With transition-state theory on r²SCAN+rVV10, we obtain for the reaction GeH4 → GeH3* + H* (with the H going to the surface's N or O, opening one of the surface's Si-N bonds) on a-Si2N2O (NH2: 1.7 nm⁻², OH: 3.4 nm⁻², NH: 3.4 nm⁻²) (1.18 nm² surface unit cell, gas-phase pressure of 10 Pa) (remark: this method missed its lab check on sticking probabilities; an unconfirmed saddle; its edge-sharing tetrahedra may be unusually reactive; one patch of a glass that a learned potential made; the slab has a lower form; with estimated vibrations) a lg(A/s⁻¹) for the forward reaction of the adsorbed reactant, T = 250 °C of 11.1 and a log10 of the rate constant from the adsorbed state in s⁻¹ at 250 °C of -5.5.
With r²SCAN + T-matrix and Boltzmann transport, we obtain for Mg_i in hexagonal gallium mononitride (+2 charge state, 1 × 10²⁰ defects per cm³, at 300 K within the relaxation time approximation, excluding scattering by free carriers) (remark: this method missed its lab check on dopants that give free carriers; the defect's scattering is probably a little low) a phonon frequency at 50% cumulative lattice thermal conductivity of 2.0 THz and a phonon mean free path at 50% cumulative thermal conductivity of 1200 nm.
Calculations on H_i in a supercell of amorphous HfO2 between TiN(001) electrode slabs (1.6 Å from the outermost electrode layer at interface 1, areal density 8.6×10¹³ cm⁻²) with r²SCAN (remark: one site in one model) yield a ΔN_Bader of the electrode due to the defect (positive for electrons gained) of -0.39, a d_min of the H atom (bond to Ti) of 1.76 Å and a Bader charge of the H atom of -0.59 e.
With r²SCAN, we obtain for Cl in the symmetric tilt Σ3(111)/[1-10] GB of fcc Ir (1 solute atom per 0.77 nm²) (remark: only its sign was checked against measurements) a ΔW_sep per solute atom (Rice-Wang), as-cleaved solute site, negative for embrittlement of -4.69 eV and a change in the Griffith work of interfacial separation due to the solute (solute left at the site where cleavage finds it) of -0.98 J/m2.
With rev-vdW-DF2, we obtain for the CH2CHCHCH2O/Rh(211) adsorption system (remark: this method missed its lab check) an E_f [CH4(g)/H2O(g)/H2(g) reference] of 2.77 eV.
Calculations on an isolated slab with 5 metal-atom layers built from bulk ferroelectric Pca21 HfO2 in the (011) orientation (bulk polarization along c, pristine surfaces) with HSE06 on r²SCAN+rVV10 geometries (remark: this method missed its lab check; the k-mesh can miss a band edge) yield an IE from the bulk valence band edge (P⁺ face) of 6.26 eV and an ionization energy from the bulk VBM at the negative polar surface of 7.91 eV.
Calculations on O vacancy with 2 added F atoms near the amorphous SiO2/amorphous InGaZnO4 interface (d_int = 1.2 Å (in a-InGaZnO4, from interface #2)) with r²SCAN (remark: one site in one model; not checked against measurements) yield a binding energy of 2 F relative to free atoms (positive = bound), in charge state 0 before and after of 9.50 eV and a binding energy of 2 F relative to free atoms (positive = bound), with the Fermi level at the conduction band minimum of amorphous InGaZnO4 of 9.50 eV.
With r²SCAN+rVV10, we obtain for one Cl2 molecule in amorphous-phase SiO2 (at the top of the barrier for crossing a ring of 9 Si and 9 O at one periodic cell's bottleneck, centred 2.46 Å from the nearest atom of the undisturbed structure, closest gas–glass contact Cl–O 2.85 Å) (remark: a learned potential made the glass) a harmonic vibrational frequency of the guest's highest mode with the glass atoms frozen of 550 cm^-1, a 2nd highest harmonic vibrational wavenumber of the guest in the rigid glass of 190 cm^-1, a 3rd highest guest harmonic frequency in the frozen-host approximation of 150 cm^-1, a 4th highest harmonic vibrational wavenumber of the guest in the rigid glass of 80 cm^-1 and a 5th highest harmonic vibrational wavenumber of the guest in the rigid glass of 50 cm^-1.
With rev-vdW-DF2//r²SCAN+rVV10, we obtain for the reaction SiH3(g) + H* → SiH4(g) (abstraction by a radical) at a surface Si atom on 4H-SiC(11-20) covered with H (1.07 nm² surface cell) (remark: not checked against measurements) an adsorption energy prior to reaction, negative for binding of -0.21 eV, an E(separated products) − E(separated reactants) of -0.13 eV, an E(adsorbed products) − E(separated reactants), before desorption of -0.31 eV and a desorption energy of the gas-phase product of 0.18 eV.
Calculations on AlN(0001), with NH2 on three in four of the top Al atoms and NH3 on the rest, after adsorbing 6.0 HF per nm² (1.00 nm² cell) with rev-vdW-DF2//r²SCAN+rVV10 (remark: the polar slab has an unscreened field) yield a modification-induced vacuum level shift, measured against the potential deep inside the slab of 0.18 eV.
Calculations on the intermediate in the aqueous cleavage of the Sn-O bond of Sn(OH)2F-OSn(OH)3 (a cluster model of SnO2) by HF (3 further explicit waters, etchant at 1 mol/L, a path on which the metal first binds the new group; at this point: with the bond whole and a new group other than water on the metal) with ωB97M-V/SMD//B3LYP-D4 yield a WBI of the Sn–O bond to the leaving group of 0.46, an IAO partial charge of the central Sn of 2.06 e and an intrinsic atomic orbital (IAO) charge of the departing oxygen of -0.85 e.
With GGA-PBEsol, we obtain for Y-doped wurtzite AlN with Y on 33.3% of cation sites (single-domain (0001) epitaxial film, +1% biaxial strain, alloy modeled by one Al32Y16N48 SQS) (remark: not checked against measurements) a 33 component of the piezoelectric stress tensor e of 2.41 C m⁻², a 31 component of the piezoelectric stress tensor e of -0.77 C m⁻², a 15 component of the piezoelectric stress tensor e of -0.34 C m⁻² and an e31,f of -2.18 C m⁻².
With r²SCAN on HSE06 geometries, we obtain for the Vac_N-P_Si associate in beta-trisilicon tetranitride (charge +1, spin 1/2, on the N site with 3 Si at a mean 1.74 Å, about C1 symmetry, nucleus: N with 3 Si at 1.72 to 1.74 Å, 4.48 Å from the atom with the most spin) (remark: this charge is never the stable one) a ¹⁴N quadrupole coupling constant e²qQ/h of -2.05 MHz and a net spin within the atom's Voronoi cell of 0.063 electrons.
With transition-state theory on optB88-vdW//r²SCAN+rVV10, we obtain for isopropoxodimethylaluminium adsorbed on a full inhibitor layer of acetic acid (bound by AcOH → C2H3O2* + ½ H2; 6.7 per nm²) on pristine Cu(111) (1.48 nm² surface unit cell, gas-phase pressure of 10 Pa) (remark: not checked against measurements; the inhibitors move aside, over an unknown barrier; with estimated vibrations) a log10 θeq of the intact molecule at 250 °C, neglecting reactions of -8.2.
With r²SCAN, we obtain for interstitial H (H_i) diffusion in NiSi (nickel monosilicide) [Pnma, #62] (highest saddle point along the three-dimensional migration path, H adjacent to 1 Ni and 3 Si) a QTAIM atomic charge q(H) of -0.45 e and a QTAIM atomic basin volume of H of 3.7 Å3.
Calculations on Ir2BaSi2 [P21/c, #14] (structure optimized with r2SCAN, axes chosen so that a > c > b) with GGA-PBEsol yield an average carrier speed at the Fermi level of 3.70 ×10⁵ m/s.
With scalar-relativistic r²SCAN, we obtain for a single gas-phase pair of neutral Ca and Rb atoms (lowest-energy electronic state found) a HOMO energy at 2 Å of -1.72 eV, a HOMO energy at 2.2 Å of -2.09 eV, a HOMO energy at 2.4 Å of -2.26 eV, a HOMO energy at 2.6 Å of -2.27 eV, a HOMO energy at 2.8 Å of -2.20 eV and a HOMO energy at 3 Å of -2.10 eV.
With r²SCAN, we obtain for a Ga atom (bonded to 4 O; 3.04 Å from the defect) at interstitial H (charge -1; as a hydroxyl; nearest metals Ga at 2.2 Å, Zn at 2.4 Å, Ga at 2.4 Å, In at 2.9 Å and Ga at 3.0 Å) in amorphous InGaZnO4 (remark: such values missed their lab check; a learned potential made the glass; metals trap two of the electrons, and in HSE06 such forms are almost never as stable as charge +1; includes a lasting rearrangement of the glass) a ⁷¹Ga quadrupolar coupling constant C_Q of -11.0 MHz and an electric-field-gradient (EFG) asymmetry η of 0.79.
Calculations on the N–vacancy pair moving on the Si sublattice in diamond cubic elemental silicon (path: the lowest for long-range travel, charge -1) with r²SCAN (remark: this method missed its lab check) yield a lowest principal value of the elastic dipole difference, saddle point minus orientation-averaged ground state (positive = expansive) of -12.8 eV, an intermediate principal component of the activation elastic dipole, saddle point minus orientation-averaged ground state (positive if it expands the crystal) of 8.2 eV and a largest principal value of the saddle-point elastic dipole tensor relative to the orientationally averaged ground-state dipole tensor (positive for lattice expansion) of 19.7 eV.
With rev-vdW-DF2//r²SCAN+rVV10, we obtain for the reaction O-H* + O-SiH2(NHtBu)* → (O)2SiH2* + tBuNH2 (later ligand exchange; following O-H* + SiH2(NHtBu)2 → O-SiH2(NHtBu)* + tBuNH2; the grafted Si is bonded to one O of the surface) on hydroxylated α-Al2O3(0001) with 15.3 bridging OH/nm² (1.37 nm² surface cell) (remark: not checked against measurements) a reaction energy to separated products at the most favourable site found of 0.46 eV.
With transition-state theory on r²SCAN+rVV10, we obtain for the reaction Ru(tmm)(CO)3 → C7H5O3Ru* + H* (by C-H scission; Ru(tmm)(CO)3 = tricarbonyl(trimethylenemethane)ruthenium) at a full inhibitor layer of ethanol (bound by EtOH → C2H5O* + ½ H2; 5.7 per nm²) on pristine Ru(0001) (1.57 nm² surface unit cell, gas-phase pressure of 10 Pa) (remark: not checked against measurements; an unconfirmed saddle; assumes that the H is carried off; the inhibitors move aside, over an unknown barrier; with estimated vibrations) a log10 of the net turnover frequency in s⁻¹ at 150 °C, neglecting competing reactions of -8.9, a log10 of the net turnover frequency in s⁻¹ at 250 °C, neglecting competing reactions of -7.5 and a log10 of the net turnover frequency in s⁻¹ at 350 °C, neglecting competing reactions of -6.4.
With HISS, we obtain for substitutional Fe on an Ga site with added H near the amorphous Al2O3/amorphous InGaZnO4 interface (d_int = 2.3 Å (in a-InGaZnO4, from interface #1)) (remark: one site in one model; the glass itself may hold the carrier; the same calculation in HSE06 missed its lab check) a thermodynamic charge-state transition energy (+1/0) measured from the valence band top of amorphous InGaZnO4 of 3.25 eV.
With ωB97M-V//ωB97X-D3(BJ), we obtain for gaseous WF2Cl (name: chlorodifluorotungsten) a W 5d contribution to the orbital occupied by the extra electron at the optimized anion geometry of 52 %, a W 6s contribution to the orbital occupied by the extra electron at the optimized anion geometry of 44 % and a root-mean-square orbital radius r_rms of the excess electron (relaxed anion) of 1.9 Å.
With LAK on r²SCAN geometries, we obtain for InAs:S (F-43m, [S] = 1.1×10²¹ cm⁻³, 6.25% of the As sublattice) (periodic doping, neutral charge state, lattice vectors held at pristine r2SCAN+rVV10 values, SOC off) (remark: not checked against measurements) a valence-band shift ΔEv relative to the undoped crystal, aligned at the host cores of -0.129 eV, a remaining spectral weight at the top of the valence band of 95 %, a S share of the VB edge of 2.1 %, a doping-induced conduction band edge shift (aligned at the host cores) of -0.196 eV, an unfolded weight at the conduction band edge Ec of 97 % and a S character of the CBM of 2.8 %.